zinc-blende indium monoarsenide, Co on the In site, 1 × 10^20 defects per cm^3, each with charge -1 and 3 unpaired electrons, no phonon scattering by free carriers by HSE06 (partly with r2SCAN force constants) + T-matrix and Boltzmann transport (remark: the same calculation in r2SCAN missed its lab check on dopants that give free carriers; leaves out scattering by the defect's spin or reorientation) -> lattice thermal conductivity at 300 K (with only the defect's mass change) 24.0 W/(m K)
non-crystalline In₂O₃, In atom (bonded to 5 O; to 6 O without the defect; 3.84 Å from the defect) at interstitial H (charge +1; as a hydroxyl; nearest metals In at 2.4 Å, In at 2.4 Å, In at 2.5 Å, In at 2.7 Å and In at 3.5 Å) by r2SCAN (remark: not checked against measurements; a learned potential made the glass; the structure isn't a minimum in HSE06; without the cell's charged background, about 0.2 eV higher per unit of positive charge; with the core hole its sign may differ) -> initial-state In 1s binding-energy shift (relative to its element's mean in the defect-free film) 0.25 eV, initial-state In 1s binding-energy shift (relative to the same atom without the defect) 0.30 eV
CoSi2 in Fm-3m, dissolved Zn, rich limits set by the pure elements or spontaneous vacancies, ignoring other compounds by optB86b-vdW on r2SCAN geometries (remark: the same calculation in r2SCAN missed its lab check; this route is in doubt) -> equilibrium activation energy of diffusion by Si vacancies, from its most stable site (Co-rich) 2.80 eV, equilibrium activation energy of diffusion by Si vacancies, from its most stable site (Si-rich) 3.78 eV
hydroxyl-terminated monoclinic HfO₂(1̄11) with 2.3 terminal and 2.3 bridged OH per nm², band of the rock of CH3 bonded to Al (mixed with the rock of CH3 bonded to Al and Hf; 2 modes per cell) at the reacting site after the step O-H* + AlMe3 → O-AlMe2* + CH4, cell covering 1.3 square nanometres by PBEsol (remark: such values missed their lab check in r2SCAN+rVV10; the product may have lower forms) -> harmonic wavenumber (intensity-weighted mean) 664 cm-1
unpassivated germanium (100) in the p(2×2) tilted-dimer structure, F atom (bonded to C; one of 6 alike) of intact adsorbed hexafluoroacetylacetone (enol), adsorbate coverage of 0.78 per nm² by r2SCAN ΔSCF on r2SCAN+rVV10 geometries (remark: not checked against measurements) -> core-level F 1s binding-energy shift (relative to F bonded to C in gaseous Hhfac, a mean over 6 such atoms) -2.23 eV, initial-state part of the F 1s shift (relative to F bonded to C in gaseous Hhfac, a mean over 6 such atoms) -0.60 eV, final-state (screening) part of the F 1s shift (relative to F bonded to C in gaseous Hhfac, a mean over 6 such atoms) -1.63 eV
clean monoclinic WO₃(001), ordered monolayer of the phosphonic acid C6H6F9O3P (R-PO(OH)2 → RPO3H* + H*, R = 1H,1H,2H,2H-perfluorohexyl, H* on a surface anion), coverage 1.84 molecules nm⁻², 1 per surface cell by rev-vdW-DF2 (remark: protons moved, so the layer isn't quite the equation's product) -> number of gauche bonds in the tails 0 per cell, mean number of bonds to the surface 1 per molecule, bond length from the molecule's O to the surface's W 2.14 Å
HfSiO4 in I41/amd, vanadium (V, which isn't a vacancy) on Hf's site, charge -2, spin 3/2, about C2v symmetry, nucleus: V with 6 O at 2.12 to 2.22 Å, part of the defect and with the most spin by HSE06 (remark: not checked against measurements) -> quadrupole coupling eQVzz/h of ⁵¹V 2.67 MHz, field-gradient asymmetry η 0.26
gas-phase dissociative ionization e⁻ + Co(vtms)(CO)(NO) → Co(vtms)(NO) + CO⁺ + 2 e⁻, vtms: vinyltrimethylsilane by r2SCAN-D4//ωB97X-D3(BJ) (remark: not checked against measurements) -> thermochemical threshold energy at 0 K 15.84 eV
In_Hf near the a-HfO₂/a-InGa₃Zn₂O₈ interface, 0.4 Å from interface 1 in a-HfO₂, coordinated by 6 O by HSE06 (remark: one site in one model; involves a charge at which the stack's own anions bond to each other; not converged with the cell's size; this method missed its lab check; includes rebonding) -> mass-weighted displacement ΔQ between the charge states (+1/-1) 31.9 amu^½ Å
Zn segregant at the N-terminated Ir(111)/TiN(111) coincidence interface, 1.02 nm² of interface per solute atom, surface cell ratio 16:13, relative rotation 13.9°, residual TiN strain 0.8% / 0.8% by r2SCAN (remark: this method missed its lab check; an idealized interface, with no sites tried inside the TiN) -> Rice-Wang change in the work of separation per solute atom (negative if embrittling) (solute on the TiN fracture surface) 0.64 eV, change in the work of separation per area (solute on the TiN fracture surface) 0.10 J/m²
α-cristobalite SiO₂(101) with a single-silanol surface concentration of 4.9 × 10¹⁴ cm⁻², reaction O-H* + BH3 → O-BH2* + H2 (first ligand exchange), calculated in a cell of 1.63 square nanometers by rev-vdW-DF2//r2SCAN+rVV10 (remark: r2SCAN+rVV10 missed its lab check on barriers) -> activation barrier (from the adsorbed state) 0.80 eV, transition-state energy (relative to the separated reactants) -0.07 eV, reverse barrier (from the adsorbed products) 1.37 eV
hexagonal gallium mononitride, complex of Fe on the Ga site and a Be interstitial defect, charge +2, spin 5/2, about Cs symmetry, nucleus: Ga with 4 N at 1.93 to 1.95 Å, 3.2 Å from the atom with the most spin by HSE06 (remark: the isotropic part lacks core polarization) -> principal ⁶⁹Ga hyperfine value (smallest in size) 5.00 MHz, principal ⁶⁹Ga hyperfine value (middle in size) 5.73 MHz, principal ⁶⁹Ga hyperfine value (largest in size) 9.04 MHz
HfZrO4 in Cmmm, Ag on Hf's site by HSE06 (remark: less sure for a partly filled d or f shell; the host's gap may be too narrow) -> transition level above valence band (-1/-2) 1.65 eV, transition level below conduction band (-1/-2) 3.70 eV, transition level above valence band (-2/-3) 2.55 eV, transition level below conduction band (-2/-3) 2.80 eV
orthorhombic diantimony triselenide, F interstitial defect by HSE06 (remark: a lower state may be missing; this method missed its lab check) -> transition level above valence band (+1/-1) 0.46 eV, transition level below conduction band (+1/-1) 0.98 eV
amorphous Si2N2O with 1.7 NH2, 3.4 OH and 3.4 NH per nm², etch step (*O)Si(OH)3 + H2O(g) + H2O(g) → *OH + H2O(g) + Si(OH)4(g) (H2O breaking the last Si-O back bond, with a second H2O as the proton's relay; once the site has reacted with 2 H2O), at the Si that starts bonded to O at 1.62, O at 1.63, O at 1.63 and O at 1.68 Å, whose 1.68 Å bond breaks, 1.18 nm² cell by HSE06-D3(BJ)//r2SCAN+rVV10 (remark: one patch of a glass that a learned potential made; one site of one small amorphous model; the surface is metastable, as it has a lower form) -> theoretical gap of the thin slab with its surface states (before the step) 5.09 eV, highest occupied level of the slab (before the step, relative to vacuum) -6.14 eV, lowest unoccupied level of the slab (before the step, relative to vacuum) -1.05 eV
4H-carborundum, complex of vanadium on the Si site and the C self-interstitial, 4H polytype, charge +1, C3v symmetry, local vibrational mode: the only one, mainly a stretch of C-C by RPBE at r2SCAN's lattice (remark: the ground state's spin is unsure) -> harmonic wavenumber 1581 cm-1